Simulation summary

Compound & Symmetry & Method & Energy of formation [eV per atom] & expt. \\
\hline
Hf$_4$Bi$_2$P$_3$ & P6$_3$/mmc, #194 & r²SCAN+D4 & -0.9 & - \\
niobium digermanide & Pnma, #62 & DFT-r2SCAN & -0.3 & NbGe2 (hexagonal, P6222): formation enthalpy -87.1 kJ/mol (298 K, derived from disproportionation temperature and thermodynamic data) \\